Computed values

Al2ClF5 (space group I4/mmm) was studied in DFT (PBEsol) (remark: doubtful: the cell and its end members may not have kept one structure), where its ΔH_mix relative to AlF₃ (Pm3̄m) and AlCl₃ (Pm3̄m) equals 81.30 meV atom⁻¹.